According to r2SCAN molecular dynamics, one impact of a neutral 25 eV Ar atom on fluorinated monoclinic HfO2(-111), with 18.3 F per nm² (incident along the normal, aimed at a point 0.1 Å from the highest Hf atom, on a line that passes 0.54 Å from F 1.8 Å above the top and 0.10 Å from Hf at the top, slab at 0 K, depths below the host's highest atom, negative above it) (remark: one trajectory, not a mean) has a projectile depth in the 43.4 fs snapshot of -1.96 angstrom, a projectile depth in the 61.1 fs snapshot of -1.79 angstrom, a projectile depth in the 99.3 fs snapshot of -2.50 angstrom, a projectile depth in the 117.3 fs snapshot of -2.99 angstrom, a projectile depth in the 132.3 fs snapshot of -3.44 angstrom and a projectile depth in the 162.3 fs snapshot of -4.37 angstrom.
According to r2SCAN+rVV10, the reaction O-H* + SiCl4 → O-SiCl3* + HCl (first ligand exchange) on amorphous SiO₂ with an areal OH density of 4.1 groups/nm² (1.45 nm² slab cell) (remark: one patch of a glass that a learned potential made) has a ΔE_ZPE of the intrinsic activation barrier (adsorbed state → TS) of -0.02 eV, a ZPE(TS) − ZPE(separated reactants) of -0.01 eV, a ZPE contribution to the adsorption energy of the precursor state before reaction of 0.01 eV and a ΔE_ZPE of the overall reaction, from separated reactants to separated products of -0.13 eV.
According to optB88-vdW//rev-vdW-DF2, SiOH* → OH* + Si* on Mo(321) (remark: not checked against measurements) has an energy change of the surface reaction, each species adsorbed on its own of -0.99 eV.
At the r2SCAN level, the perfect screw dislocation in InAs (F4̄3m, #216) (b = 1/2⟨110⟩, ξ ∥ ⟨110⟩, most favourable core geometry identified, periodic array of dipoles with cores spaced 21 Å) (remark: not checked against measurements) shows a minimum indium-arsenic bond length at the dislocation core of 2.60 angstrom, a maximum In–As bond length at the dislocation core of 2.77 angstrom, a length of the As-As bond in the dislocation core of 2.49 angstrom and a length of the In-In bond in the dislocation core of 2.82 angstrom.
According to LAK on r2SCAN geometries, an O atom (bonded to 2 In and 2 Zn at 1.87 to 2.26 Å) in amorphous InGaZnO₄ (pristine, quenched model 8) (remark: such values missed their lab check; a learned potential made the glass) has a ¹⁷O NMR quadrupolar coupling parameter C_Q of -1.15 MHz.
According to PBEsol on HSE06 geometries, a pair made of B on a lattice site and N on a lattice site in Si (charge -1, spin 1/2, about C3v symmetry, nucleus: Si with 4 Si at 2.35 to 2.36 Å, 8.13 Å from the atom with the most spin, mean of 3 alike) (remark: sensitive to the k-mesh) has a Voronoi spin population of the atom of 0.005 electrons.
At the HSE06//r2SCAN+rVV10 level, the reaction O(surface) + F2(g) → 2 F(surface) + 1/2 O2(g) on fluorinated MgO(111), with 13.1 bridging F per nm², after replacing 3.3 O per nm² by 2 F each (0.92 nm² cell) (remark: not checked against measurements; a rebuilt layer, which a real surface needn't reach) shows a mean energy of reaction for building up this coverage from zero of -4.51 eV.
At the rev-vdW-DF2 level, the reaction Ni(dmap)2(g) + 2 SiH4(g) → NiSi2(s) + 2 CH3CHCHN(CH3)CH3(g) + 3 H2(g) + 2 H2O(g) (dmap: 1-dimethylamino-2-propoxide) (remark: this method missed its lab check, putting depositions too far uphill) shows a ΔE_rxn (electronic) of -1.26 eV, a ΔrG at 200 °C, pi = 1 bar for every gas of -4.43 eV, a ΔrG at 300 °C, pi = 1 bar for every gas of -5.07 eV and a ΔrG at 400 °C, pi = 1 bar for every gas of -5.70 eV.
According to PBE0-D3(BJ), gaseous HfCl3(NH2) has a Hf-L bond length (L bound through Cl) of 2.320 angstrom, a Hf-L bond length (L bound through N) of 1.981 angstrom, an IAO charge on the central Hf of 1.31 e and a net Bader charge on the Hf center of 2.45 e.
At the ωB97M-V//ωB97X-D3(BJ) level, gaseous Mg(OH)(OtBu) (name: (tert-butoxo)(hydroxo)magnesium) shows a positive-ion energy change on relaxing from the neutral's geometry of -0.46 eV.
At the HSE06 on r2SCAN+rVV10 geometries level, a superlattice built from repeated rutile TiO₂/SiO₂ (001) bilayers (sublayers of 5 and 1 cation planes, respectively, stress-free C2/m structure) (remark: not checked against measurements) shows a theoretical bandgap energy of 3.3 eV.
At the r2SCAN on r2SCAN+rVV10 geometries level, an N atom (bonded to 3 Ir of the surface) of adsorbed atomic N on pristine iridium (111) substrate (0.98 nm⁻² coverage) shows a N Bader charge (ground state) of -0.74 e, a net Bader charge of the core-ionized nitrogen atom, core-hole charge included of -0.83 e and a Bader electrons gained by the adsorbate upon core-hole creation (overestimates the charge transfer) of 1.10.